First-principles data

[WC] rock-salt PbSe [Fm-3m], +2.25% biaxial strain in the (001) plane, other dimensions held (remark: doubtful: the gap is so narrow that the bands may be inverted): hole eff. mass (directional harmonic avg.) = 0.104 m0 [measured: unstrained PbSe (Fm-3m): hole mass = 0.34 m_e (weighted average)]
[PBEsol] fluorite-type BaF2, [001] axis strained uniaxially by +1.2%: calculated lowest direct bandgap = 6.781 eV [measured: unstrained BaF2 (fluorite, Fm-3m): smallest direct gap = 11.0 eV (single crystal, Γ15-Γ1 interband transition, above exciton peak, reflection spectra)]
[MACE-MPA-0 (machine-learned potential)] c-BAs, (110) biaxial strain, ε_∥ = +2.4%, ε_⊥ = 0: elastic strain energy = 19.28 meV per atom, mean biaxial stress (tension positive) = 8.829 GPa
[GW (G₀W₀@PBE)] perovskite CsCaF3, P = 6 GPa: calculated lowest direct bandgap = 11.05 eV